DFT results

the reaction CCCHCHCCC* → CCHCHCC* + C2* on Ru(0001); optB88-vdW//rev-vdW-DF2 (remark: not checked against measurements); reaction energy at infinite separation of the adsorbed species: -0.05 eV
pristine Mo(110), reaction MeSH → SMe* + H* (by S-H scission; MeSH = methanethiol), surface cell area 1.12 nm²; r²SCAN+rVV10 (remark: not checked against measurements); energy of the adsorbed products relative to the separated reactants: -3.50 eV
amorphous SiO2 with 4.1 OH/nm², reaction O-H* + HfI4 → O-HfI3* + HI at a full inhibitor layer of (dimethylamino)trimethylsilane (bound by SiMe3(NMe2) + H* → SiC3H9* + C2H7N; 2.8 per nm²), surface cell area 1.45 nm²; rev-vdW-DF2//r²SCAN+rVV10 (remark: not checked against measurements; one patch of a glass that a learned potential made; the slab has a lower form); energy of the adsorbed products relative to the separated reactants: 1.49 eV; overall reaction energy, separated reactants to separated products: 1.28 eV